Computed values

* Cl-atom loss on electron ionization of gaseous VCl3(SH) (products: VCl2(SH)⁺ + Cl + 2 e⁻): PBE0-D3(BJ)//ωB97X-D3(BJ) (remark: not checked against measurements; the double hybrid and the other functionals disagree) thermochemical threshold at 0 K 12.11 eV